{"compound": "reaction CH3C(CH2)CH2* → tmm* + H* on Al/Cu-terminated η2-CuAl(001) (axes b < c < a)", "system": "tmm: trimethylenemethane", "method": "harmonic transition-state theory on r2SCAN+rVV10//rev-vdW-DF2", "remark": "the same calculation in rev-vdW-DF2 missed its lab check on barriers; the barrier may be too low, as DFT didn't follow the whole path", "log10 of the forward rate constant in s⁻¹ at 200 °C": 3.8, "log10 of the forward rate constant in s⁻¹ at 300 °C": 5.3, "log10 of the forward rate constant in s⁻¹ at 400 °C": 6.3, "common logarithm of the rate constant of the back reaction in s⁻¹ per site, at 300 °C and unit coverages": 3.3}
{"compound": "amorphous mixed oxide of indium, gallium and zinc in the atomic proportions 2:1:3", "system": "O atom (of a hydroxyl; neighbours In at 2.15 Å (which has 6 O), In at 2.17 Å (5 O), In at 2.40 Å (6 O); H at 0.994 Å; 0.99 Å from the defect) at interstitial H (charge +1; as a hydroxyl; nearest metals In at 2.6 Å, Ga at 2.6 Å, In at 2.7 Å, In at 3.1 Å and In at 3.2 Å)", "method": "HSE06 on r2SCAN geometries", "remark": "such values missed their lab check; a learned potential made the glass; includes a lasting rearrangement of the glass", "C_Q (e²qQ/h) of ¹⁷O [MHz]": -4.74, "quadrupolar asymmetry parameter ηQ": 0.54}
{"compound": "bulk InF3", "space_group": "R-3c", "system": "etch reaction InF3(s) + Hacnac(g) → InF2(acnac)(g) + HF(g) (acnac = 4-iminopent-2-en-2-olate)", "method": "ωB97M-V//r2SCAN+rVV10", "remark": "only r2SCAN+rVV10 has a lab check's verdict", "overall energy of reaction per atom etched [eV]": 2.51}
{"compound": "Zn at the Σ27 (115)[11̄0] symmetric tilt grain boundary of fcc Cu", "system": "substituting for Cu, 1.0 solute atoms per nm²", "method": "LAK + Landauer transport", "remark": "the same calculation in r2SCAN missed its lab check on pure metals' clean boundaries; may depend on the cell's size; may not be converged; the boundary changed form in its last relaxation", "change in specific resistance relative to the clean grain boundary [fΩ m²]": 0, "areal resistance [fΩ m²]": 0.124, "electron reflection coefficient R (mean) [%]": 12.3, "Landauer conductance per unit area [×10¹⁵ S/m²]": 0.9885}
{"compound": "vacancy-compensated Sc-doped HfO₂ in the antipolar Pbca structure, 12.5% Sc on cation sites, 3.12% V_O on O sites", "system": "clamped to the polar phase's (001) plane at 0% biaxial strain, in its own lowest orientation, one quasi-random Hf28Sc4O62 cell", "method": "DFT (r2SCAN)", "remark": "not checked against measurements", "pseudocubic short-axis length [angstrom]": 5.041, "intermediate pseudo-cubic cell parameter [angstrom]": 5.070, "largest of the three pseudocubic cell lengths [angstrom]": 5.220}
{"compound": "clean amorphous InGaZnO₄ surface", "system": "band of the symmetric C-H stretch of CH3 bonded to Ga (one mode per cell) at the reacting site after the step AlMe2* → AlMe* + Me* (earlier: AlMe3 monomer dissociates at its bond to Me), 1.2 nm² cell", "method": "DFT-PBEsol", "remark": "not checked against measurements; one small patch, and a learned potential made the glass; the product may have lower forms; rough, from few k-points", "in-plane infrared intensity Ix + Iy per cell [km/mol]": 0.5}
{"compound": "HfO2", "space_group": "Pca21", "system": "interstitial Mn", "method": "DD-RSH-CAM", "remark": "a lower state may be missing; this method missed its lab check on levels", "PL FWHM (300 K, electron capture, initial charge +3) [eV]": 0.90}
{"compound": "Zn substituting for Al near the a-Al₂O₃/a-In₃GaZn₂O₈ interface", "system": "1.2 Å into the amorphous Al2O3 from interface 2, at a site bonded to 4 O", "method": "hybrid DFT (HSE06)", "remark": "one site in one model", "net magnetic moment (spin only) in charge state +1 [Bohr magnetons]": 0.00, "shortest bond length of the Zn atom, to O, charge state +1 [angstrom]": 1.881, "intrinsic atomic orbital (IAO) partial charge of Zn in charge state +1 [e]": 1.53}